Relaxed structures from a DFT study of Nb on Si's site at the C core of the Lomer edge dislocation in SiC (F-43m)

They can include metastable forms and reference structures, such as a clean host or a free molecule. Learned potentials proposed many of the starting structures, and made any amorphous part.

The defect in the dipole's cell (C280NbSi279, net moment 1 μB), relaxed in r2SCAN:
560
Lattice="15.3561 -15.482 -1.5404 15.3562 15.482 1.5401 0 0 12.3218" pbc="T T T"
Si 15.314 -13.817 0.001
C 16.97 -12.722 0.001
C 13.921 -12.645 0.003
Si 15.754 -9.389 0.004
Si 18.83 -9.442 0.002
Si 12.74 -9.315 0.002
Si 9.731 -9.204 -0.001
C 20.432 -8.355 0.002
C 14.279 -8.261 0.001
C 17.318 -8.299 0.003
C 8.188 -8.194 -0.001
C 11.271 -8.205 0
Si 6.649 -5.161 -0.001
Si 9.725 -5.161 -0.001
Si 12.734 -5.071 0
Si 15.731 -4.988 0
Si 18.819 -4.949 0
Si 21.958 -4.895 0.008
Si 25.118 -4.895 0.007
C 8.187 -4.177 0
C 5.178 -4.059 0
C 11.196 -4.059 0
C 14.163 -3.906 0
C 17.214 -3.86 0
C 20.337 -3.793 0
C 26.758 -3.821 0.018
C 23.525 -3.723 0.015
Si 7.037 -1.04 0
Si 9.337 -1.04 0
Si 4.176 -0.677 0
Si 12.197 -0.678 0
Si 1.124 -0.58 0
Si 15.248 -0.583 0
Si 18.352 -0.516 0
Si 28.732 -0.512 -0.001
Si 21.545 -0.368 0
Si 25.539 -0.38 0.024
C 15.066 -14.904 1.542
Si 14.077 -11.559 1.542
Si 17.124 -11.63 1.541
C 18.761 -10.561 1.541
C 15.668 -10.484 1.542
C 12.679 -10.371 1.54
Si 8.187 -7.181 1.539
Si 11.273 -7.184 1.54
Si 14.288 -7.193 1.541
Si 17.328 -7.189 1.541
Si 20.433 -7.209 1.543
Si 23.542 -7.216 1.543
C 6.64 -6.176 1.539
C 9.734 -6.175 1.54
C 12.778 -6.116 1.54
C 15.789 -6.08 1.541
C 18.868 -6.074 1.541
C 21.983 -6.047 1.545
Si 8.187 -3.174 1.54
Si 5.25 -3.016 1.54
Si 11.124 -3.016 1.54
Si 14.04 -2.821 1.54
Si 17.095 -2.759 1.54
Si 20.255 -2.669 1.54
Si 26.836 -2.678 1.546
Si 23.54 -2.551 1.543
C 6.771 -2.049 1.54
C 9.603 -2.049 1.54
C 3.929 -1.758 1.541
C 12.445 -1.759 1.54
C 15.464 -1.67 1.54
C 18.559 -1.612 1.54
C 28.527 -1.613 1.541
C 21.771 -1.483 1.54
Si 6.234 1.434 1.541
Si 10.14 1.434 1.541
Si 3.047 1.598 1.541
Si 13.327 1.596 1.54
Si 16.417 1.661 1.54
Si 19.438 1.758 1.54
Si 27.654 1.76 1.542
Si 22.255 2.085 1.54
Si 24.837 2.085 1.543
C 8.188 2.407 1.541
C 4.78 2.655 1.541
C 11.595 2.653 1.541
C 14.763 2.756 1.54
C 17.815 2.829 1.54
C 20.701 3.048 1.539
C 26.389 3.05 1.54
C 23.546 3.319 1.537
Si 6.622 5.942 1.541
Si 9.753 5.941 1.541
Si 12.904 6.036 1.541
Si 15.984 6.084 1.541
Si 18.992 6.165 1.541
Si 22.003 6.275 1.538
C 8.187 7.106 1.542
C 11.299 7.124 1.542
C 14.418 7.174 1.541
C 17.453 7.218 1.541
C 20.461 7.274 1.539
Si 18.996 10.41 1.54
Si 12.917 10.518 1.548
Si 15.999 10.494 1.54
C 14.515 11.621 1.541
C 17.566 11.575 1.541
C 25.32 -1.491 1.556
Si 15.314 -13.817 3.082
C 16.97 -12.723 3.082
C 13.919 -12.646 3.081
Si 15.753 -9.39 3.079
Si 18.829 -9.443 3.081
Si 12.74 -9.315 3.079
Si 9.731 -9.205 3.078
C 20.431 -8.358 3.081
C 14.279 -8.261 3.08
C 17.317 -8.3 3.08
C 8.188 -8.194 3.079
C 11.271 -8.205 3.079
Si 6.648 -5.161 3.08
Si 9.725 -5.161 3.08
Si 12.735 -5.071 3.081
Si 15.732 -4.988 3.081
Si 18.821 -4.949 3.081
Si 21.964 -4.888 3.081
Si 25.121 -4.888 3.082
C 8.187 -4.177 3.08
C 5.177 -4.059 3.08
C 11.196 -4.058 3.08
C 14.164 -3.905 3.081
C 17.215 -3.859 3.081
C 20.34 -3.792 3.081
C 26.749 -3.801 3.084
C 23.541 -3.703 3.082
Si 7.037 -1.04 3.08
Si 9.336 -1.04 3.08
Si 4.176 -0.677 3.081
Si 12.197 -0.678 3.081
Si 1.123 -0.582 3.082
Si 15.25 -0.583 3.081
Si 18.355 -0.516 3.08
Si 28.732 -0.516 3.082
Si 21.551 -0.367 3.08
Si 25.541 -0.369 3.081
C 5.896 0.376 3.081
C 10.478 0.376 3.081
C 2.798 0.515 3.081
C 13.576 0.514 3.081
C 16.664 0.576 3.08
C 19.761 0.672 3.08
C 27.328 0.674 3.082
C 22.727 1.066 3.077
C 24.364 1.064 3.074
Si 8.188 3.574 3.081
Si 4.907 3.76 3.081
Si 11.468 3.758 3.081
Si 14.608 3.848 3.081
Si 17.657 3.917 3.08
Si 20.608 4.101 3.078
Si 26.482 4.103 3.079
Si 23.545 4.289 3.076
C 6.596 4.78 3.081
C 9.779 4.779 3.081
C 12.972 4.918 3.081
C 16.067 4.991 3.081
C 19.053 5.108 3.079
C 22.014 5.269 3.077
C 25.075 5.27 3.078
Si 11.297 8.271 3.083
Si 14.409 8.283 3.083
Si 17.443 8.287 3.08
Si 20.459 8.296 3.079
C 9.742 9.435 3.085
C 12.868 9.396 3.086
C 15.942 9.399 3.081
C 18.953 9.364 3.08
Si 14.634 12.723 3.081
Si 17.689 12.661 3.081
C 16.266 13.813 3.081
C 15.068 -14.901 4.625
Si 17.129 -11.627 4.62
Si 14.09 -11.547 4.615
C 18.764 -10.559 4.621
C 15.675 -10.478 4.616
C 12.681 -10.37 4.618
Si 8.187 -7.183 4.62
Si 11.273 -7.186 4.62
Si 14.288 -7.194 4.621
Si 17.327 -7.191 4.62
Si 20.433 -7.209 4.62
Si 23.542 -7.215 4.62
C 6.64 -6.177 4.62
C 9.734 -6.176 4.62
C 12.778 -6.117 4.621
C 15.788 -6.081 4.621
C 18.868 -6.075 4.621
C 21.983 -6.046 4.618
Si 8.187 -3.174 4.62
Si 5.249 -3.016 4.621
Si 11.124 -3.016 4.621
Si 14.04 -2.821 4.621
Si 17.095 -2.759 4.621
Si 20.255 -2.669 4.621
Si 26.832 -2.674 4.62
Si 23.541 -2.547 4.619
C 6.771 -2.049 4.621
C 9.603 -2.049 4.621
C 3.928 -1.758 4.621
C 12.445 -1.758 4.621
C 15.464 -1.67 4.621
C 18.558 -1.612 4.621
C 28.526 -1.613 4.623
C 21.77 -1.482 4.62
C 25.315 -1.488 4.607
Si 6.234 1.434 4.621
Si 10.14 1.434 4.621
Si 3.047 1.598 4.622
Si 13.327 1.596 4.621
Si 16.417 1.661 4.62
Si 19.437 1.758 4.619
Si 27.653 1.759 4.622
Si 22.254 2.086 4.615
Si 24.835 2.085 4.606
C 8.188 2.407 4.621
C 4.78 2.655 4.621
C 11.595 2.653 4.621
C 14.763 2.756 4.621
C 17.815 2.829 4.62
C 20.7 3.049 4.617
C 26.388 3.049 4.618
C 23.545 3.321 4.615
Si 6.622 5.941 4.622
Si 9.753 5.94 4.622
Si 12.904 6.035 4.622
Si 15.984 6.083 4.621
Si 18.991 6.165 4.618
Si 22.003 6.276 4.617
C 8.187 7.104 4.622
C 11.3 7.122 4.622
C 14.419 7.172 4.622
C 17.453 7.218 4.62
C 20.46 7.275 4.619
Si 18.995 10.411 4.62
Si 12.912 10.526 4.623
Si 15.998 10.493 4.621
C 14.515 11.621 4.622
C 17.566 11.576 4.621
C 13.948 -12.619 6.149
Si 25.538 -0.376 6.146
C 24.354 1.058 6.137
Si 15.329 -13.808 6.161
C 16.981 -12.717 6.162
Si 15.754 -9.391 6.16
Si 18.831 -9.442 6.161
Si 12.74 -9.318 6.16
Si 9.731 -9.207 6.159
C 20.433 -8.355 6.161
C 14.279 -8.263 6.161
C 17.318 -8.3 6.161
C 8.188 -8.196 6.16
C 11.271 -8.207 6.16
Si 6.648 -5.161 6.16
Si 9.725 -5.161 6.16
Si 12.734 -5.072 6.161
Si 15.731 -4.988 6.161
Si 18.819 -4.949 6.161
Si 21.959 -4.893 6.156
Si 25.117 -4.891 6.159
C 8.187 -4.177 6.16
C 5.177 -4.059 6.161
C 11.196 -4.059 6.161
C 14.163 -3.906 6.161
C 17.214 -3.86 6.161
C 20.337 -3.793 6.161
C 26.75 -3.81 6.155
C 23.526 -3.718 6.15
Si 7.037 -1.04 6.161
Si 9.336 -1.04 6.161
Si 4.176 -0.677 6.162
Si 12.197 -0.678 6.161
Si 1.124 -0.58 6.163
Si 15.248 -0.583 6.161
Si 18.352 -0.516 6.161
Si 28.731 -0.511 6.164
Si 21.544 -0.366 6.159
C 5.897 0.377 6.162
C 10.477 0.376 6.161
C 2.799 0.516 6.162
C 13.575 0.514 6.161
C 16.663 0.576 6.161
C 19.758 0.674 6.16
C 27.328 0.678 6.164
C 22.72 1.068 6.157
Si 8.188 3.575 6.162
Si 4.909 3.761 6.161
Si 11.468 3.758 6.162
Si 14.607 3.849 6.161
Si 17.655 3.918 6.16
Si 20.602 4.107 6.153
Si 26.483 4.104 6.157
Si 23.546 4.292 6.151
C 6.598 4.78 6.162
C 9.779 4.779 6.162
C 12.971 4.918 6.162
C 16.066 4.991 6.161
C 19.049 5.112 6.157
C 22.013 5.269 6.158
C 25.076 5.271 6.157
Si 11.297 8.272 6.161
Si 14.407 8.285 6.161
Si 17.443 8.287 6.161
Si 20.458 8.295 6.16
C 9.741 9.437 6.16
C 12.866 9.399 6.161
C 15.942 9.399 6.162
C 18.953 9.363 6.161
Si 14.633 12.724 6.163
Si 17.688 12.661 6.162
C 16.265 13.813 6.163
C 25.263 -1.568 7.607
C 15.105 -14.892 7.705
Si 17.132 -11.625 7.702
Si 14.092 -11.548 7.703
C 18.766 -10.558 7.702
C 15.677 -10.478 7.702
C 12.681 -10.373 7.701
Si 8.188 -7.183 7.7
Si 11.273 -7.186 7.7
Si 14.288 -7.195 7.701
Si 17.327 -7.191 7.702
Si 20.434 -7.207 7.701
Si 23.542 -7.213 7.701
C 6.64 -6.177 7.7
C 9.734 -6.176 7.7
C 12.778 -6.118 7.701
C 15.788 -6.081 7.701
C 18.867 -6.075 7.701
C 21.984 -6.043 7.701
Si 8.187 -3.174 7.701
Si 5.25 -3.017 7.701
Si 11.124 -3.017 7.701
Si 14.039 -2.822 7.701
Si 17.093 -2.759 7.701
Si 20.25 -2.668 7.701
Si 26.828 -2.679 7.689
Si 23.524 -2.565 7.683
C 6.771 -2.049 7.701
C 9.603 -2.049 7.701
C 3.93 -1.758 7.702
C 12.444 -1.759 7.701
C 15.462 -1.67 7.701
C 18.554 -1.611 7.701
C 28.522 -1.602 7.706
C 21.761 -1.478 7.701
Si 6.238 1.435 7.702
Si 10.14 1.434 7.702
Si 3.055 1.601 7.702
Si 13.325 1.597 7.701
Si 16.413 1.662 7.701
Si 19.43 1.761 7.698
Si 27.701 1.792 7.693
Si 22.233 2.107 7.68
Si 24.838 2.083 7.654
C 8.189 2.407 7.702
C 4.785 2.656 7.702
C 11.595 2.653 7.702
C 14.76 2.756 7.702
C 17.81 2.831 7.701
C 26.393 3.047 7.697
C 20.685 3.06 7.692
C 23.546 3.32 7.692
Si 6.623 5.942 7.702
Si 9.753 5.942 7.702
Si 12.903 6.037 7.702
Si 15.983 6.084 7.701
Si 18.991 6.164 7.7
Si 22.003 6.274 7.699
C 8.187 7.106 7.702
C 11.299 7.125 7.702
C 14.417 7.174 7.702
C 17.453 7.218 7.701
C 20.461 7.273 7.7
Si 18.995 10.41 7.701
Si 12.912 10.524 7.7
Si 15.998 10.494 7.702
C 14.513 11.622 7.704
C 17.566 11.576 7.702
Si 15.331 -13.807 9.246
C 16.982 -12.717 9.244
Si 15.755 -9.391 9.244
Si 18.831 -9.441 9.243
Si 12.741 -9.318 9.242
Si 9.731 -9.207 9.239
C 20.433 -8.355 9.242
C 14.279 -8.263 9.242
C 17.318 -8.3 9.243
C 8.188 -8.196 9.24
C 11.272 -8.207 9.24
Si 6.648 -5.161 9.241
Si 9.725 -5.161 9.241
Si 12.734 -5.072 9.241
Si 15.731 -4.989 9.242
Si 18.819 -4.949 9.242
Si 21.961 -4.889 9.242
Si 25.115 -4.888 9.242
C 8.187 -4.177 9.241
C 5.177 -4.059 9.241
C 11.196 -4.059 9.241
C 14.163 -3.906 9.241
C 17.213 -3.86 9.241
C 20.336 -3.792 9.241
C 26.743 -3.799 9.242
C 23.531 -3.707 9.242
Si 7.039 -1.04 9.241
Si 9.337 -1.041 9.241
Si 4.184 -0.677 9.242
Si 12.196 -0.678 9.241
Si 1.144 -0.578 9.243
Si 15.245 -0.583 9.241
Si 18.342 -0.515 9.241
Si 28.773 -0.484 9.241
Si 21.514 -0.362 9.24
C 5.902 0.377 9.242
C 10.477 0.376 9.242
C 2.812 0.518 9.242
C 13.574 0.514 9.242
C 16.658 0.577 9.241
C 19.745 0.675 9.241
C 27.486 0.797 9.247
C 22.642 1.119 9.236
C 24.198 1.073 9.216
Si 8.189 3.575 9.242
Si 4.911 3.762 9.242
Si 11.467 3.759 9.242
Si 14.606 3.849 9.242
Si 17.654 3.919 9.241
Si 20.604 4.104 9.239
Si 26.483 4.1 9.239
Si 23.548 4.284 9.236
C 6.599 4.782 9.242
C 9.779 4.78 9.242
C 12.971 4.919 9.242
C 16.065 4.992 9.242
C 19.05 5.11 9.241
C 22.016 5.264 9.239
C 25.076 5.267 9.239
Si 11.296 8.274 9.242
Si 14.406 8.286 9.242
Si 17.442 8.287 9.241
Si 20.458 8.295 9.24
C 9.74 9.439 9.242
C 12.864 9.402 9.242
C 15.942 9.399 9.242
C 18.953 9.363 9.241
Si 14.63 12.728 9.244
Si 17.689 12.661 9.242
C 16.267 13.814 9.244
C 13.952 -12.615 9.259
Nb 25.593 -0.33 9.284
C 15.068 -14.901 10.781
Si 17.13 -11.626 10.785
Si 14.092 -11.545 10.792
C 18.765 -10.558 10.784
C 15.677 -10.476 10.789
C 12.682 -10.369 10.785
Si 8.188 -7.182 10.78
Si 11.273 -7.186 10.781
Si 14.288 -7.194 10.782
Si 17.327 -7.19 10.783
Si 20.434 -7.207 10.783
Si 23.542 -7.213 10.783
C 6.64 -6.177 10.781
C 9.734 -6.176 10.781
C 12.778 -6.117 10.781
C 15.788 -6.081 10.782
C 18.868 -6.074 10.782
C 21.984 -6.043 10.783
Si 8.187 -3.174 10.781
Si 5.25 -3.017 10.782
Si 11.124 -3.017 10.781
Si 14.039 -2.822 10.782
Si 17.093 -2.759 10.782
Si 20.25 -2.669 10.781
Si 26.83 -2.703 10.804
Si 23.522 -2.576 10.804
C 6.771 -2.049 10.781
C 9.603 -2.049 10.782
C 3.93 -1.758 10.782
C 12.444 -1.759 10.782
C 15.462 -1.67 10.782
C 18.554 -1.611 10.781
C 28.52 -1.605 10.778
C 21.763 -1.479 10.781
Si 6.238 1.435 10.782
Si 10.14 1.434 10.782
Si 3.055 1.601 10.783
Si 13.326 1.597 10.782
Si 16.413 1.662 10.782
Si 19.431 1.761 10.783
Si 27.708 1.8 10.795
Si 22.236 2.104 10.795
Si 24.847 2.082 10.809
C 8.189 2.407 10.782
C 4.785 2.656 10.783
C 11.595 2.653 10.782
C 14.761 2.756 10.782
C 17.811 2.831 10.782
C 20.688 3.058 10.787
C 26.396 3.051 10.784
C 23.55 3.315 10.778
Si 6.623 5.943 10.783
Si 9.753 5.942 10.783
Si 12.903 6.037 10.782
Si 15.983 6.084 10.782
Si 18.992 6.164 10.782
Si 22.003 6.274 10.779
C 8.187 7.107 10.783
C 11.299 7.125 10.783
C 14.418 7.175 10.782
C 17.453 7.218 10.782
C 20.461 7.273 10.78
Si 18.995 10.41 10.781
Si 12.91 10.528 10.782
Si 15.997 10.494 10.782
C 14.513 11.622 10.782
C 17.565 11.576 10.782
C 25.269 -1.61 10.897
C 5.897 0.377 12.322
C 10.477 0.376 12.322
C 2.8 0.516 12.322
C 13.576 0.514 12.322
C 16.663 0.576 12.322
C 19.759 0.673 12.321
C 27.33 0.679 12.322
C 22.722 1.066 12.318
C 24.356 1.054 12.327
Si 8.188 3.575 12.323
Si 4.91 3.761 12.323
Si 11.468 3.759 12.322
Si 14.607 3.849 12.322
Si 17.655 3.918 12.323
Si 20.603 4.105 12.325
Si 26.484 4.105 12.324
Si 23.549 4.289 12.322
C 6.598 4.781 12.323
C 9.779 4.78 12.323
C 12.971 4.919 12.323
C 16.066 4.991 12.322
C 19.05 5.111 12.323
C 22.015 5.267 12.319
C 25.077 5.271 12.321
Si 11.296 8.273 12.323
Si 14.407 8.286 12.322
Si 17.443 8.287 12.322
Si 20.459 8.295 12.32
C 9.741 9.439 12.324
C 12.865 9.401 12.323
C 15.942 9.399 12.322
C 18.953 9.363 12.321
Si 14.63 12.726 12.321
Si 17.689 12.661 12.322
C 16.267 13.813 12.322
